LAK on r²SCAN geometries run on InGaZnO4 (amorphous, quench rate = 270 K/ps), In atom (neighbours O at 2.06, 2.15, 2.15, 2.15 and 2.23 Å; nearest metal Zn at 3.01 Å; 2.72 Å from the defect) at interstitial H (charge 0; as H on metal; nearest metals Zn at 1.8 Å, In at 2.1 Å, In at 2.7 Å, Ga at 3.2 Å and In at 3.5 Å) (remark: a learned potential made the glass; the structure isn't a minimum in HSE06; this form is never the stable one in HSE06) finished: s-projected atomic spin population (PAW sphere) = -0.003 electrons, n_p↑ − n_p↓ within the atomic PAW sphere = -0.004 electrons, d-projected spin population within the atomic PAW sphere = 0.000 electrons